Within the study of adsorption in HSE06+D4 (starting from r2SCAN+rVV10's structures), a (11-20)-oriented RbUCl6 surface (R-3, #148) is found to have an adsorption energy of CO by HSE06+D4 of -0.05 eV.
Within the study of adsorption in HSE06+D4 (starting from r2SCAN's structures), a (211)-oriented pyrochlore gadolinium zirconate surface is found to have an adsorption energy of CO by HSE06+D4 of -0.56 eV.
Within the study of adsorption in HSE06+D4 (starting from r2SCAN+rVV10's structures), the (001) surface of AgIn2AsS2 (I-4m2) is found to have an adsorption energy of CO by HSE06+D4 of -0.19 eV.
Within the study of adsorption in HSE06+D4 (starting from r2SCAN's structures), a (001)-oriented CaHf2Ir3 surface (P4/mmm, #123) is found to have an adsorption energy of CO by HSE06+D4 of -1.36 eV.
The (001) surface of ZrCl3 (C2/m) was studied in the study of adsorption in HSE06+D4 (starting from r2SCAN+rVV10's structures), where its adsorption energy of CO by HSE06+D4 equals -0.09 eV.
a (10-1)-oriented YHf5N6 surface (C2/m, #12) was studied in the study of adsorption in HSE06+D4 (starting from r2SCAN's structures), where its adsorption energy of CO by HSE06+D4 equals -1.47 eV.